{"compound": "Nb2V3Mo2(0001)", "space_group": "R-3m, rhombohedral", "system": "6.2 Å slab", "method": "DFT-r2SCAN", "E_surf [J/m2]": 2.72}
{"compound": "Cu2HgSiSSe3(010)", "space_group": "Cm, monoclinic", "system": "4.0 Å slab", "method": "PBEsol+U", "remark": "doubtful: it includes the strain energy of another functional's geometry", "E_surf [J/m2]": 0.41}
{"compound": "Cs2AgVS4(010)", "space_group": "Fddd, orthorhombic", "system": "13.9 Å slab", "method": "DFT (LDA)", "remark": "doubtful: it includes the strain energy of another functional's geometry", "E_surf [J/m2]": 0.25}
{"compound": "Ta6Nb(10-10)", "space_group": "R-3, rhombohedral", "system": "10.6 Å slab", "method": "DFT-HSE06", "remark": "doubtful: it includes the strain energy of another functional's geometry", "E_surf [J/m2]": 2.69}